Computed values

compound	space group	case	functional	remark	result
amorphous Al₂O₃ with 7.2 OH/nm²	-	reaction Ta(NMe2)5 → Ta(NMe2)4* + NMe2* (Ta(NMe2)5 = pentakis(dimethylamido)tantalum), supercell area 1.11 nm², p_gas = 10 Pa	transition-state theory on ωB97M-V//r2SCAN+rVV10	r2SCAN+rVV10 missed its lab check on sticking probabilities; a higher saddle may lie on the way; a lower path may exist; crowded by its periodic images; includes a rearrangement of the surface; one patch of a glass that a learned potential made; other bonds change too; the slab has a lower form; with estimated vibrations	log10 of the net rate per site in s⁻¹ at 150 °C, for this reaction in the absence of competing ones -20.0; log10 of the net rate per site in s⁻¹ at 250 °C, for this reaction in the absence of competing ones -14.9; log10 of the net rate per site in s⁻¹ at 350 °C, for this reaction in the absence of competing ones -13.0; log10 of the net rate per site in s⁻¹ at 450 °C, for this reaction in the absence of competing ones -11.6
rutile TiO2	P42/mnm	vacancy of Ti, charge 0, spin 1, about C1 symmetry	HSE06 hybrid DFT	such values missed their lab check; the state is in doubt; not corrected for spin contamination	spin-spin dipolar zero-field splitting parameter D 56217 MHz; magnitude of the spin-spin contribution to the fine-structure parameter E 460 MHz
Mg impurity at the Σ9 (221)[11̄0] symmetric tilt grain boundary in body-centered cubic Mo	-	one segregated atom for every 0.89 nm² of boundary	RPBE	the same calculation in r2SCAN missed its lab check	solute binding energy at the most stable site relative to a substitutional site in bulk Mo, negative if bound -0.91 eV
zinc blende Ge₀.₅Si₀.₅	-	Nb_Ge defect	HSE06 hybrid DFT	a charge may not be stable	0–0 transition energy for electron capture starting from charge state 0 0.73 eV
gas-phase ion-pair formation e⁻ + CF3CH=CHF → CF3CCHF⁺ (rearranged) + H⁻ + e⁻	-	parent molecule: (E)-1,3,3,3-tetrafluoropropene	ωB97M-V//ωB97X-D3(BJ)	not checked against measurements	0 K thermochemical threshold energy 11.90 eV
Mo(CH₃C(CH₂)(CH₃)N) on the Si-terminated Mo₅Si₃(110) surface	-	-	rev-vdW-DF2	-	internal C-N bond length of the adsorbate 1.52 Å
monoclinic zirconium dioxide	P2₁/c	Ptᵢ defect, atoms exchanged with reservoirs of the pure elements	HSE06 hybrid DFT	a lower state may be missing; a hybrid suits this metal reservoir poorly; not checked against measurements	formation energy (EF = Eg/2) 3.24 eV; ground-state defect charge for EF − EV = Eg/2 2 e; formation energy E_f of the defect with charge +2 for a Fermi level at the top of the valence band -2.02 eV; formation energy E_f of the defect with charge 0 for a Fermi level at the top of the valence band 4.87 eV
aqueous [VO2Cl(OH)]⁻	-	tetrahedral, singlet	ωB97M-V/SMD//B3LYP-D4 with no outer waters	-	E(HOMO) -10.340 eV; lowest unoccupied MO energy (orbital may be spatially diffuse) 0.336 eV; ΔG_solv (implicit solvent) -248.3 kJ mol⁻¹; molecular dipole moment referenced to the center of mass 4.02 D
OSG (SiCOH) with one methyl group per three Si atoms (modeled as Si₃₀C₁₀O₅₅H₃₀)	-	reaction Si-CH3 + H2O → Si-OH + CH4 of one molecule with one Si-CH3 bond, one site picked for a low-lying product, d(Si–C) = 1.83 Å, attacked Si bound to 3 O + 1 C, leaving C to 3 H + 1 Si, ∠Si–C–X = 109°, 112°, 113°	r2SCAN+rVV10	this method missed its lab check on reaction energies; the glass is a bond-switching model	Gibbs free energy of reaction at 25 °C with the byproduct released to the gas phase and each gas at 1 bar -1.39 eV; Gibbs free energy of reaction at 400 °C with the byproduct released to the gas phase and each gas at 1 bar -1.32 eV; Gibbs free energy of reaction at 900 °C with the byproduct released to the gas phase and each gas at 1 bar -1.22 eV
clean (110)-oriented RuAl surface	-	C atom (in CH3; bonded to 3 H, and to Al and 2 Ru of the surface; one of 2 alike) of reacted InMe3 (split into CH3In (on Al and Ru) and 2 × CH3 (on Al and Ru)), 1.00 nm⁻² coverage	RPBE ΔSCF on r2SCAN+rVV10 geometries	its lab check passed, but had no case like this; other products may be lower	C 1s XPS peak position on a Fermi-referenced binding-energy scale calibrated with one measured line 284.27 eV
isolated system of one neutral niobium atom and one neutral osmium atom	-	lowest unrestricted SCF solution located	scalar-relativistic r2SCAN	-	expectation value of S² at a separation of 0.8 Å 3.75; expectation value of S² at a separation of 0.9 Å 0.82; expectation value of S² at a separation of 1 Å 0.78; expectation value of S² at a separation of 1.1 Å 0.78; expectation value of S² at a separation of 1.2 Å 0.75; expectation value of S² at a separation of 1.3 Å 0.75
β-silicon carbide	-	Ga_C defect, charge state +2, 3 unpaired electrons	r2SCAN + T-matrix	not checked against measurements; the defect's scattering is probably a little low; a weak resonance can come from the cell's size; leaves out scattering by the defect's spin or reorientation	ν_res for phonon scattering 4.2 THz
gas-phase dissociation In(CH2SiMe3)Cl2 → In(CH2SiMe3)Cl + Cl	-	-	B2GP-PLYP-D3(BJ)//ωB97X-D3(BJ)	not checked against measurements	bond dissociation energy at 0 K 3.86 eV
an isolated pair of neutral K and Kr atoms	-	lowest electronic state found, relative to the separate atoms	scalar-relativistic r2SCAN	not checked against measurements	interaction energy at a separation of 3.25 Å 0.098 eV; interaction energy at a separation of 3.5 Å 0.052 eV
Cu(111) with an adatom	-	reaction Cu* + CH3COOH(g) → Cu(CH3COO)(g) + 0.5 H2(g) at the added Cu atom (originally bonded to 3 Cu), surface area of 1.37 nm² per cell	r2SCAN+rVV10	not checked against measurements	overall reaction energy per atom removed 2.24 eV
perovskite SrTiO₃ with 1 W substituting for Ti and 1 Sr vacancy per 8 formula units	-	lowest arrangement found, stress-free, space group R3, pseudocubic axes a ≤ b ≤ c	DFT (PBEsol)	not checked against measurements	a 3.891 Å; b-axis lattice constant 3.891 Å; length of lattice vector c 3.891 Å; V/f.u. 58.93 Å3; average bond angle at the anions bridging octahedra 170.4 degrees
wurtzite AlN with Be on 4.17% of the cation sites and O on 4.17% of the anion sites	-	cell and ions relaxed to zero stress, single Al₄₆Be₂N₄₆O₂ SQS cell	r2SCAN+rVV10	-	ECN(Al) 4.0; average bond distance of Al to its bonded neighbors 1.884 Å; ECN(Be) 3.0; average bond distance of Be to its bonded neighbors 1.717 Å; ECN(N) 4.0; average bond distance of N to its bonded neighbors 1.878 Å
R3m InGaZnO₄ with 25% of the Ga atoms replaced by Hf (3.1×10²¹ cm⁻³)	-	gallium and zinc occupying different crystal layers, neutral dopant superlattice, r2SCAN cell parameters of the undoped host, SOC excluded	HSE06 on r2SCAN geometries	not checked against measurements	rms electron–defect scattering matrix element of the dopant multiplied by supercell volume Ω, for q = 1.12 Å⁻¹ at 2.69 eV from the conduction band edge 62 eV Å³
gas-phase dissociation SnHMe3⁺ → SnMe3 + H⁺	-	-	ωB97M-V//ωB97X-D3(BJ)	not checked against measurements	dissociation energy at 0 K 7.83 eV
SiBr₃Cl* dissociation into SiBr₂Cl* and Br* on the Si-terminated C49-TiSi₂(021) surface (a < c < b)	-	-	optB88-vdW//rev-vdW-DF2	not checked against measurements	surface reaction energy ΔE, each adsorbate in its own cell -1.31 eV
the gas-phase dissociative ionization e⁻ + Bi(vinyl) → Bi⁺ + C2H3 + 2 e⁻	-	-	ωB97M-V//ωB97X-D3(BJ)	not checked against measurements; an atom's spin-orbit lowering may be too small	0 K thermochemical threshold energy 9.40 eV
gas-phase reaction WCl5 + Si(OH)(CH3)(OSiH3)2 → W(OSi(CH3)(OSiH3)2)Cl4 + HCl	-	second reactant: a molecular model of a silanol beside a methyl; surface modeled: a low-k organosilicate	ωB97X-D3(BJ)	-	W–Cl interatomic distance for the bond that reacts in the first reactant 2.30 Å; Mayer's bond order for the reacting tungsten-chlorine bond in the first-listed reactant 1.10; q(W) (Hirshfeld, reactant 1) 0.51 e; H–O interatomic distance for the bond undergoing reaction in the second reactant 0.96 Å; Mayer bond order in reactant 2 of the H–O bond involved in the reaction 0.93
reaction Ru(EtCp)(dmpd)* → Ru(cyclo[C(CH2CH3)CCHCHCH])(dmpd)* + H* on Ru(10-15)	-	dmpd: 2,4-dimethylpentadienyl	harmonic transition-state theory on RPBE//rev-vdW-DF2	the barrier may be far too high, as the path may not begin at the reactant's lowest pose	log10 k_fwd (s⁻¹) at 200 °C 2.8; log10 k_fwd (s⁻¹) at 300 °C 4.6; log10 k_fwd (s⁻¹) at 400 °C 5.8; log10 kb (s⁻¹ per site, unit coverages) at 300 °C -3.3; log10 of the reactive sticking probability at 300 °C -0.1
adsorbate cyclo[CCCHCHCH] on a NiSi(111) slab with Ni and Si both in the terminating layer	-	-	rev-vdW-DF2	this method missed its lab check	reaction energy of formation from gaseous CH₄ and gaseous H₂ 5.33 eV
AlHF + Cl channel of gas-phase AlHFCl dissociation	-	-	r2SCAN-D4//ωB97X-D3(BJ)	not checked against measurements	bond dissociation energy at 0 K 5.01 eV
CsCl-type NiAl(110) with an ordered adlayer of one H atom per primitive surface cell	-	p(1×1) cell	LAK + Boltzmann transport	the same calculation in r2SCAN missed its lab check on pure metals; the layer's order was imposed; the layer has no moiré or disorder to scatter from	surface diffuseness 1 − p (0 = fully specular) 0.835; resistivity increase due to surface scattering times film thickness, per surface, for thick films, averaged over the direction of current flow 11.61 μΩ cm nm; thickness-normalised excess resistivity Δρ·d for one surface of a thick film, current in the [001] direction 7.89 μΩ cm nm; thickness-normalised excess resistivity Δρ·d for one surface of a thick film, current in the [11̄0] direction 15.35 μΩ cm nm
vanadium on Mo's site in free-standing monolayer 2H-MoTe2	-	-	HSE06 hybrid DFT	may be a broken-symmetry spin state; such sites, shapes and spins missed their lab check	total magnetic moment (spin only) in charge state -1 0.0 μB
amorphous indium gallium zinc oxide with an atomic ratio of In:Ga:Zn = 4:1:1	-	O atom (bonded to 2 In and 2 Ga at 1.90 to 2.27 Å), pristine, quenched model 4	r2SCAN meta-GGA	such values missed their lab check; a learned potential made the glass	¹⁷O quadrupolar coupling constant C_Q 4.11 MHz; ηQ 0.17
zinc blende gallium phosphide	F4̄3m	Hᵢ defect, q = +1, defect density 1×10²⁰ cm⁻³, without phonon-carrier scattering	HSE06 (partly with r2SCAN force constants) + T-matrix and Boltzmann transport	the same calculation in r2SCAN missed its lab check on dopants that give free carriers; the defect's scattering is probably a little low; rough, as an atom is too loosely held to be harmonic	reduction in lattice thermal conductivity at room temperature 68 %; increase in inverse thermal conductivity at room temperature 19 m K/kW
wurtzite aluminum nitride	P6₃mc	chlorine diffusing interstitially, path: the lowest for long-range travel, charge +1	DFT (PBEsol)	not checked against measurements	ΔP_min, lowest principal value of the transition-state elastic dipole tensor less the orientational average of the ground-state one (P > 0 for expansion) -9.3 eV; ΔP2 (ΔP1 ≤ ΔP2 ≤ ΔP3), principal values of the saddle-point elastic dipole minus the orientation-averaged ground-state dipole, positive = expansive 4.9 eV; ΔP_max, largest principal elastic dipole of the transition state after subtracting the orientation-averaged ground-state dipole (positive for dilatation of the crystal) 13.3 eV
gas-phase reaction [Lu(NEt2)3]2 → 2 Lu(NEt2)3	-	-	a collision-limit estimate on PBE0-D3(BJ)	not checked against measurements	log10 of an upper bound on the high-pressure rate constant in s⁻¹ at 200 °C -4.6; log10 of an upper bound on the high-pressure rate constant in s⁻¹ at 300 °C 0.0; log10 of an upper bound on the high-pressure rate constant in s⁻¹ at 400 °C 3.2
polar orthorhombic (Pca21) HfO2	-	(001) film at 0% biaxial strain, uniform polarization reversal through the tetragonal structure	DFT-LDA	not checked against measurements	ferroelectric switching barrier 83.2 meV per formula unit; c-axis spontaneous polarization, half the polarization change on switching 56.8 μC cm⁻²